hydroxylated α-Al2O3(0001) surface with 15.3 nm⁻² of bridging OH, reaction O-H* + Ta(OEt)5 → O-Ta(OEt)4* + EtOH (first ligand exchange), 1.37 nm² supercell; r²SCAN+rVV10 (remark: crowded by its periodic images); TS bond length of the new H-O bond 1.67 Å; TS bond length of the new Ta-O bond 2.07 Å; TS bond length of the scissile O-H bond 0.99 Å; TS bond length of the scissile Ta-O bond 2.02 Å; transition-state ν_imag (lower bound) 1084 cm^-1
bare wurtzite ZnO(10-10), reaction H2 → H* + H* (dissociative adsorption), 1.34 nm² supercell; r²SCAN+rVV10; TS bond length of the new H-O bond 1.38 Å; TS bond length of the new H-Zn bond 1.76 Å; H-H distance at the transition state (a bond that the reaction breaks) 0.92 Å; transition-state ν_imag (lower bound) 603 cm^-1